Calculated properties

## OsAl [Pm-3m], P migration by the interstitial mechanism
PBEsol on rescaled r²SCAN geometries results
remark: not checked against measurements
migration energy for three-dimensional diffusion excluding zero-point energy: 0.49 eV
Em for 3D diffusion (incl. r2SCAN ZPE): 0.46 eV

## monoclinic ZrO2, F-for-O substitution paired with a Cl-for-O substitution, charge -1, spin 1/2, on the O site with 3 Zr at a mean 2.09 Å and the O site with 3 Zr at a mean 2.09 Å, about C1 symmetry, nucleus: Zr with 6 O at 2.09 to 2.37 Å and 1 Cl at 2.49 Å, with the most spin
PBEsol on HSE06 geometries results
remark: this charge is never the stable one
net unpaired spin inside the atomic Voronoi polyhedron: 0.233 electrons

## Σ3 (112)[1-10] symmetric tilt grain-boundary diffusion of interstitial B in CsCl-type RhAl
r²SCAN results
remark: not checked against measurements
migration barrier along [1-10]: 1.39 eV
migration barrier along [11-1]: 1.68 eV
excess migration barrier over bulk for the easiest direction: 0.75 eV
migration barrier in the easiest direction minus the bulk's, plus the segregation energy: -1.47 eV

## Pt2Si [I4/mmm], free-standing 0.66 nm thick (101) film, 6 atomic layers, both faces Pt-terminated and cut 0.82 Å above the next Si layer
r²SCAN results
remark: not checked against measurements
per-atom excess energy E_exc vs. bulk (0 K): 0.404 eV per atom
surface excess energy based on nominal area at 0 K: 1.38 J/m²